Calculated properties

r2SCAN+SOC run on uranium oxysulfide (100) (No. 129), t_film = 3.7 Å finished: net moment = 0.63 μB per atom